r2SCAN run on Σ11 (332)[1-10] symmetric tilt grain boundary in rock-salt MgO (remark: not checked against measurements) finished: work of separation = 3.84 J/m²
r2SCAN run on Σ13 symmetric tilt grain boundary with boundary plane (431) and tilt axis [-111] in CsCl-type RuAl (remark: not checked against measurements) finished: work of separation = 3.70 J/m²